First-principles data

1. Sc4GeS3, thin film exposing the (100) face, approximately 8 Å thick, with In on the outermost Sc sites: HSE12 calculated energy gap 0.00 eV
2. Cu8P(100) surface (I4/mmm), d_slab = 15.1 Å: vdW-DF2 calculated energy gap 0.00 eV
3. TiAuAl (P-6m2), (11-20) surface, 4.3 Å film: HSE06 calculated energy gap 0.00 eV
4. In2HfO5 (Cmcm): HSE06 calculated energy gap 4.07 eV
5. Ti2VSi6 (C222): r2SCAN calculated energy gap 0.00 eV
6. Ag2HfCl6 (P-31m), sheet, 3 layers: HISS+SOC calculated energy gap 4.80 eV
7. Sr2PtH6(110) surface (Cmce), d_slab = 7.7 Å: r2SCAN calculated energy gap 2.35 eV
8. BaSI(010) surface (C2/m), d_slab = 6.4 Å: WC calculated energy gap 2.37 eV